Calculated properties

1. RbLiF₂ [No. 63]: BEEF-vdW computed band gap 6.45 eV
2. IBr₃ [No. 2], pressure: 3 GPa: HSE06+D3 computed band gap 1.85 eV
3. rhombohedral BaTiO₃ [No. 160], uniaxial strain ∥ [112̄0]: +1.5%, transverse dimensions constant: DFT (r2SCAN) computed band gap 2.77 eV [measured: unstrained BaTiO3 (P4mm): band gap 3.4 eV (bulk)]
4. Rb₂Mg₂H₄ClF [No. 139]: SG4 computed band gap 1.91 eV
5. Cd₂Si₂PSbAs₂ [No. 5], -1% [010] uniaxial strain: DFT-PBEsol computed band gap 0.57 eV
6. LaScInN3 [P2/m]: hybrid DFT (HSE06) computed band gap 1.29 eV
7. Y2AlInBr8 [P-1]: evGW@r2SCAN computed band gap 3.97 eV
8. Ba2Ta2O7 [Imma]: vdW-DF2 computed band gap 2.87 eV
9. D022 NbAl3 [I4/mmm], -2.4% biaxial strain in the (110) plane: SCAN+rVV10 computed band gap 0.00 eV [measured: unstrained NbAl3 (phase not stated): band gap 0 eV (metallic, no gap)]
10. HfSn₄S₁₀ [No. 12]: M06-SX computed band gap 1.99 eV
11. Mg3Zn4O7 [R3m], +3% biaxial strain in the (0001) plane, other dimensions held: DFT (r2SCAN) computed band gap 1.67 eV
12. wurtzite BP: DFT (LDA) computed band gap 0.79 eV [measured: BP (adamantine, F-43m): band gap 2.0 eV (300 K)]
13. Zr3TiO8 [P-43m], -1.6% biaxial strain in the (001) plane: hybrid DFT (HSE06) computed band gap 5.16 eV
14. PtSSe [No. 166]: sX-LDA (remark: doubtful: the gap is so narrow that the bands may be crossed or inverted) computed band gap 0.14 eV
15. MgHfO₃ [No. 148], cell parameters taken from CdHfO₃: DFT (LDA) computed band gap 4.34 eV
16. ZrRuNiZn [No. 47]: HISS computed band gap 0.00 eV
17. Sr₂AlAsO₆ [No. 225]: hybrid DFT (HSE06) computed band gap 3.44 eV
18. KAgSnF₆ [No. 149]: hybrid DFT (HSE06) computed band gap 4.49 eV
19. Mo₂WRh₅ [No. 38]: DFT (r2SCAN) computed band gap 0.00 eV
20. AgGa3As2Se2 [P-4m2]: CAM-B3LYP computed band gap 3.26 eV
21. monoclinic BaCO₃ [No. 11], pressure: 8 GPa: DFT (r2SCAN) computed band gap 5.33 eV
22. Ca₂Os₂Ge₂C [No. 12]: HSE12s computed band gap 0.00 eV
23. Ga2GeSe [I-42d]: HISS computed band gap 1.62 eV
24. Nb₄S₃Se₅ [No. 156], -1.2% [11̄00] uniaxial strain: HISS computed band gap 0.00 eV
25. HfWTi₂Si₄ [No. 6], cell parameters taken from HfZrTi₂Si₄: HISS+SOC computed band gap 0.00 eV
26. rock-salt HfC [No. 225], +3% (111) biaxial strain, out-of-plane dimension fixed: DFT-PBEsol computed band gap 0.00 eV
27. V₂Tl [No. 139]: HISS computed band gap 0.00 eV
28. Ge₂BiSbSe₅ [No. 8]: MS-B86bl (remark: doubtful: the gap is so narrow that the bands may be crossed or inverted) computed band gap 0.13 eV
29. Ca₂SSe [No. 123], +1.5% (001) biaxial strain, out-of-plane dimension fixed: BLYP+D3(BJ) computed band gap 2.44 eV
30. 2H-WS₂, +1% [11̄00] uniaxial strain: TASK computed band gap 1.23 eV [measured: unstrained WS2 (2H, P63/mmc): band gap 1.35 eV (bulk)]
31. CsPdH₃ [No. 194]: DFT-PBEsol computed band gap 0.00 eV
32. ScTi₃N₄ [No. 221], cell parameters taken from ScHf₃N₄: HISS computed band gap 0.00 eV